* tetragonal YIr2Si2 in #139, r2SCAN lattice parameters and atomic positions: LAK G/A (ballistic) across (001) 0.533 ×10¹⁵ S/m², G/A (ballistic) across (100) 0.382 ×10¹⁵ S/m², G/A (ballistic) across (110) 0.364 ×10¹⁵ S/m², G/A (ballistic) across (101) 0.410 ×10¹⁵ S/m², G/A (ballistic) across (111) 0.390 ×10¹⁵ S/m²
* orthorhombic Li4Sr3Sb4 in #71, crystal structure from r²SCAN, cell edges a, b, c in order of increasing length: DFT-HSE06 (remark: without dispersion, so weakly bound layers or chains may lie too far apart; its Fermi surface is small, so slight doping could change this greatly) G/A (ballistic) across (001) 0.00844 ×10¹⁵ S/m², G/A (ballistic) across (100) 0.0173 ×10¹⁵ S/m², G/A (ballistic) across (010) 0.0310 ×10¹⁵ S/m², G/A (ballistic) across (110) 0.0227 ×10¹⁵ S/m², G/A (ballistic) across (101) 0.0167 ×10¹⁵ S/m², G/A (ballistic) across (011) 0.0283 ×10¹⁵ S/m²
* hexagonal La3HfBi5 in #193, r2SCAN lattice parameters and atomic positions: r²SCAN + spin-orbit coupling (remark: without dispersion, so weakly bound layers or chains may lie too far apart) G/A (ballistic) across (0001) 0.290 ×10¹⁵ S/m², G/A (ballistic) across (10-10) 0.0915 ×10¹⁵ S/m², G/A (ballistic) across (11-20) 0.0922 ×10¹⁵ S/m², G/A (ballistic) across (10-11) 0.250 ×10¹⁵ S/m²
* L12 Ag3In, r2SCAN lattice parameters and atomic positions: LAK G/A (ballistic) across (001) 0.789 ×10¹⁵ S/m², G/A (ballistic) across (110) 0.843 ×10¹⁵ S/m², G/A (ballistic) across (111) 0.832 ×10¹⁵ S/m²